Calculated properties

Li3Ni2RhO6 (C2/m) by r²SCAN (remark: the magnetic order is undecided) → net magnetization 0.2 Bohr magnetons per atom
MnGeTe3 (No. 9) by r²SCAN → net magnetization 0.0 Bohr magnetons per atom
Ga2Ca3N4 (No. 15) by GGA-PBE → net magnetization 0.0 Bohr magnetons per atom
Al2MgSe4 (No. 82) by HSEsol → net magnetization 0.0 Bohr magnetons per atom
AgBaOBr (Pmma) by GGA-PBE → net magnetization 0.0 Bohr magnetons per atom
MgTl3 (Pm-3m) by r²SCAN → net magnetization 0.0 Bohr magnetons per atom
Ni8Co9La2 (No. 166) by r²SCAN → net magnetization 1.0 Bohr magnetons per atom
high-temperature CuCN by r²SCAN → net magnetization 0.0 Bohr magnetons per atom
CrSrLi2O4 (No. 121) by r2SCAN+U → net magnetization 0.0 Bohr magnetons per atom
InZn2NaTe4 (No. 166) by r²SCAN → net magnetization 0.0 Bohr magnetons per atom
GaMg2 (No. 189) by GGA-PBE → net magnetization 0.0 Bohr magnetons per atom
Ga3Se2S (No. 156) by r²SCAN → net magnetization 0.0 Bohr magnetons per atom
CuNi4LaSb3 (No. 63) by r²SCAN → net magnetization 0.0 Bohr magnetons per atom
MoCsF4 (No. 10) by r²SCAN → net magnetization 0.0 Bohr magnetons per atom
SrBaGeO4 (No. 62) by r²SCAN → net magnetization 0.0 Bohr magnetons per atom
CdCa2S3 (No. 71) by r2SCAN+rVV10 → net magnetization 0.0 Bohr magnetons per atom
LuOF (No. 29) by HSE → net magnetization 0.0 Bohr magnetons per atom
SrCaNi8Sn4 (I422) by r²SCAN → net magnetization 0.0 Bohr magnetons per atom
BeMo3TiB (No. 39) by r²SCAN → net magnetization 0.0 Bohr magnetons per atom
V5C2H4 (No. 139) by GGA-PBE → net magnetization 0.0 Bohr magnetons per atom
CoCsF4 (No. 123) by r²SCAN → net magnetization 0.0 Bohr magnetons per atom
monoclinic NaOH by r²SCAN → net magnetization 0.0 Bohr magnetons per atom
Al8CuTi4 (No. 65) by r²SCAN → net magnetization 0.0 Bohr magnetons per atom
LaSnSi (Cmcm) by r²SCAN → net magnetization 0.0 Bohr magnetons per atom
CuMnCl4 (C2/c) by r²SCAN → net magnetization 0.0 Bohr magnetons per atom
Fe3La4O12 (No. 148) by r2SCAN+U (remark: the magnetic order is undecided) → net magnetization 0.6 Bohr magnetons per atom
SnAg2SrSe4 (No. 23) by HSEsol → net magnetization 0.0 Bohr magnetons per atom
SnP2S6 (C2) by HSE06+D3 → net magnetization 0.0 Bohr magnetons per atom
ReTlO4 (No. 125) by r²SCAN → net magnetization 0.0 Bohr magnetons per atom
BiCuBa (No. 194) by HSE → net magnetization 0.0 Bohr magnetons per atom
KNaAg3F5 (I4mm) by r2SCAN+U → net magnetization 0.0 Bohr magnetons per atom
MoWLa2N6 (No. 146) by r2SCAN+rVV10 → net magnetization 0.0 Bohr magnetons per atom